First-principles data

Compound, Space group, Theory, Mean atomic volume [A^3/atom]
Ge2O6Th, "C2/m, #12", r2SCAN+rVV10, 12.3